Computed values

Crystal & Symmetry & Case & Functional & Remark & Energy of H2's fragments side by side in r2SCAN [eV] \\
\hline
Cu9BaSi4(001) slab & I4/mcm, No. 140 & - & DFT-r2SCAN & on (001), next to Ba and Cu & 0.09 \\
Zn2La4O(100) slab & Fd-3m, No. 227 & - & DFT-r2SCAN & on the La side of (100), next to La & -2.04 \\
Ga5P3Te3(010) slab & Pmm2, No. 25 & - & DFT-r2SCAN & on the GaTe side of (010), next to Ga & -1.35 \\
GaCu2Te3(110) slab & Cc, No. 9 & - & DFT-r2SCAN & on the Te side of (110), next to Te & 0.27 \\
chalcopyrite MgSiAs2 & I-42d & (102) surface & DFT-r2SCAN & on (102), next to As and Si & -1.08 \\
Sc4SeS2(10-17) slab & R-3m, No. 166 & - & DFT-r2SCAN & on (10−17), next to Sc & -2.28 \\
Mn6FeZnN2 & P4/mmm & (001) surface & DFT-r2SCAN & on the MnZn side of (001), next to Mn and Zn & -0.05 \\
Sc6BiSe3(100) slab & P21/m, No. 11 & - & DFT-r2SCAN & on (100), next to Sc & -2.20 \\